At the LC-ωPBE-D3(BJ)/SMD//B3LYP-D4 level, ethylenediamine-assisted hydrolysis of the Si–N bond in the silicon nitride cluster model Si(NH₂)₂(OH)-NHSiH₃ in aqueous solution (3 further explicit waters, etchant at 1 mol/L, associative path) (remark: this method missed its lab check; the change with temperature is unreliable; ωB97M-V's Si-N barriers are far below those from measured etch rates) shows a lg(k/s⁻¹) per bond from Eyring theory at 80 °C and c(etchant) = 1 mol/L of 2.2. According to ωB97M-V/C-PCM//B3LYP-D4, the Si(OH)F-Si + OH⁻ reaction in water (Si–Si cleavage, (100)-like edge of the H-capped Si10 cage) (3 further explicit waters, etchant at 1 mol/L, associative path) (remark: this method missed its lab check; the change with temperature is unreliable) has a lg(k/s⁻¹) per bond from Eyring theory at 80 °C and c(etchant) = 1 mol/L of 4.7. At the ωB97M-V/C-PCM//B3LYP-D4 level, the cleavage of the Zr–O bond by H₃PO₄ in water for the ZrF₃-OZr(OH)₃ cluster model of ZrO₂ (3 further explicit waters, etchant at 1 mol/L, a path on which the metal first binds the new group) (remark: this method missed its lab check; the change with temperature is unreliable; the metal has fewer neighbors than in many solids, so may react far more easily than its film; the metal may hold too few waters; ωB97M-V's barriers on metals are below measured ones; forms with a further bridge, which can be much lower, were left out) shows a lg(k/s⁻¹) per bond from Eyring theory at 80 °C and c(etchant) = 1 mol/L of 1.4 and a lg(k/s⁻¹) per bond from Eyring theory at 160 °C and c(etchant) = 1 mol/L of 3.4. At the PBE0-D3(BJ)/SMD//B3LYP-D4 level, the H₃O⁺-assisted cleavage of the Si–N bond of Si(OH)₃-NHSiF₃ (a Si3N4 model cluster) by HF in water (3 further explicit waters, etchant at 1 mol/L, its parts already together, associative path) (remark: this method missed its lab check; the change with temperature is unreliable; ωB97M-V's Si-N barriers are far below those from measured etch rates) shows a log10 of the Eyring rate constant per bond (s⁻¹) at 80 °C and 1 M preassociated etchant of 2.8. At the PBE0-D3(BJ)/SMD//B3LYP-D4 level, the aqueous cleavage of the Si-O bond of Si(CH3)-O at a corner of the cage Si4O6, whose other corners bear H (a cluster model of a low-k organosilicate) by H3PO4 (3 further explicit waters, etchant at 1 mol/L, associative path) (remark: this method missed its lab check; the change with temperature is unreliable) shows a lg(k/s⁻¹) per bond from Eyring theory at 80 °C and c(etchant) = 1 mol/L of 1.1 and a lg(k/s⁻¹) per bond from Eyring theory at 160 °C and c(etchant) = 1 mol/L of 1.2. According to r2SCAN-D4/SMD//B3LYP-D4, the hydrolytic cleavage of the Si-Si bond of Si(SiH₃)₂(OH)-SiH₃ in liquid water (cluster model for Si) (2 further explicit waters, in pure water, direct path with no adduct) (remark: this method missed its lab check; the change with temperature is unreliable) has a log10 of the pseudo-first-order Eyring rate constant per bond in s⁻¹ at 80 °C in pure water of -5.1 and a log10 of the pseudo-first-order Eyring rate constant per bond in s⁻¹ at 160 °C in pure water of -3.5. According to LC-ωPBE-D3(BJ)/SMD//B3LYP-D4, the aqueous cleavage of the Si-O bond of SiF-O at a corner of the cage Si4O6, whose other corners bear H (a cluster model of SiO2) by H3PO4 (3 further explicit waters, etchant at 1 mol/L, associative path) (remark: this method missed its lab check; the change with temperature is unreliable) has a lg(k/s⁻¹) per bond from Eyring theory at 80 °C and c(etchant) = 1 mol/L of 5.7 and a lg(k/s⁻¹) per bond from Eyring theory at 160 °C and c(etchant) = 1 mol/L of 5.1. At the r2SCAN-D4/SMD//B3LYP-D4 level, the aqueous cleavage of the Si-H bond of Si(SiH3)(CH3)(OH)-H (a cluster model of silicon with carbon) by HF (3 further explicit waters, etchant at 1 mol/L, associative path) (remark: this method missed its lab check; the change with temperature is unreliable) shows a lg(k/s⁻¹) per bond from Eyring theory at 80 °C and c(etchant) = 1 mol/L of 2.1. At the PBE0-D3(BJ)/SMD//B3LYP-D4 level, aqueous Si-O scission with OH⁻ as the etching species (Si(OH)₂F-OSiH₃ cluster for SiO₂) (1 further explicit water, etchant at 1 mol/L, associative path) (remark: this method missed its lab check; the change with temperature is unreliable; with so few waters the separated reactants lie too high, so the etchant seems too reactive) shows a lg(k/s⁻¹) per bond from Eyring theory at 80 °C and c(etchant) = 1 mol/L of 4.9. At the PBE0-D3(BJ)/SMD//B3LYP-D4 level, the aqueous cleavage of the Si-O bond of SiH2(OH)-OSiH3 (a cluster model of hydrogen silsesquioxane) by water (3 further explicit waters, in pure water, associative path) (remark: this method missed its lab check; the change with temperature is unreliable) shows a log10 of the pseudo-first-order Eyring rate constant per bond in s⁻¹ at 80 °C in pure water of -0.1 and a log10 of the pseudo-first-order Eyring rate constant per bond in s⁻¹ at 160 °C in pure water of 0.6. At the PBE0-D3(BJ)/SMD//B3LYP-D4 level, the aqueous cleavage of the Si-C bond of Si(CH2SiH3)2(OH)-CH2SiH3 (a cluster model of SiC or SiCO) by F⁻ (3 further explicit waters, etchant at 1 mol/L, associative path) (remark: this method missed its lab check; the change with temperature is unreliable) shows a lg(k/s⁻¹) per bond from Eyring theory at 80 °C and c(etchant) = 1 mol/L of -11.0. At the LC-ωPBE-D3(BJ)/SMD//B3LYP-D4 level, the aqueous cleavage of the In-N bond of [In(OH)3-NH2]⁻ (a cluster model of InN in an alkali) by F⁻ (3 further explicit waters, etchant at 1 mol/L, a path on which the metal first binds the new group) (remark: this method missed its lab check; the change with temperature is unreliable; continuum solvation is poor at so high a charge; the metal has fewer neighbors than in many solids, so may react far more easily than its film; the metal may hold too few waters; ωB97M-V's barriers on metals are below measured ones) shows a lg(k/s⁻¹) per bond from Eyring theory at 80 °C and c(etchant) = 1 mol/L of 8.7.